DFT results

* 4H-SiC(0001), with one OH on each top Si atom, MoCl5 adsorbed, 0.98 nm² cell: transition-state theory on HSE06-D3(BJ)//r2SCAN+rVV10 (remark: not checked against measurements; on the hexagonally stacked one of this polytype's two terraces) base-10 logarithm of the rate constant for desorption of the intact molecule in s⁻¹ at 150 °C 10.9, base-10 logarithm of the rate constant for desorption of the intact molecule in s⁻¹ at 250 °C 12.0, base-10 logarithm of the rate constant for desorption of the intact molecule in s⁻¹ at 350 °C 12.8
* OH/NH-covered β-Si3N4(0001), with 6.0 OH nm⁻² and 6.0 NH nm⁻², MoO2Cl2 adsorbed on a full inhibitor layer of bis(dimethylamino)dimethylsilane (bound by SiMe2(NMe2)2 + H* → SiC4H12N* + C2H7N; 2.0 per nm²), 1.50 nm² cell: transition-state theory on optB88-vdW//r2SCAN+rVV10 (remark: not checked against measurements; the slab has a lower form; with estimated vibrations) base-10 logarithm of the rate constant for desorption of the intact molecule in s⁻¹ at 250 °C 12.2
* 2×1-reconstructed Si(100) with both atoms of each dimer terminated by one H apiece, AsH3 adsorbed, 1.18 nm² cell: transition-state theory on ωB97M-V//r2SCAN+rVV10 (remark: not checked against measurements) base-10 logarithm of the rate constant for desorption of the intact molecule in s⁻¹ at 150 °C 12.5, base-10 logarithm of the rate constant for desorption of the intact molecule in s⁻¹ at 250 °C 12.9
* amorphous SiO2 with 4.1 OH per 100 Å² of surface, MoO2Cl2 adsorbed on a full inhibitor layer of aniline (bound by aniline + OH* → C6H6N* + H2O; 3.4 per nm²), 1.45 nm² cell: transition-state theory on rev-vdW-DF2//r2SCAN+rVV10 (remark: not checked against measurements; one patch of a glass that a learned potential made; the slab has a lower form; with estimated vibrations) base-10 logarithm of the rate constant for desorption of the intact molecule in s⁻¹ at 250 °C 13.0